HI* on Mo3Si(110) (Si-terminated) with 6.7 I per nm² pre-adsorbed, A = 1.35 nm²; rev-vdW-DF2; I–H bond distance in the adsorbate: 1.66 Å
HI adsorbed on an IrSi(011) slab (axes b < a < c), Si-terminated and precovered with 8.9 I per nm², A = 1.57 nm²; rev-vdW-DF2; I–H bond distance in the adsorbate: 1.65 Å
HI(ads) on Mo(110) with an initial EtCp coverage of 2.3 per nm², A = 1.75 nm²; rev-vdW-DF2 (remark: an adsorbed state may be short-lived; only a state on top of the layer, and a chemisorbed one may have been missed); I–H bond distance in the adsorbate: 1.64 Å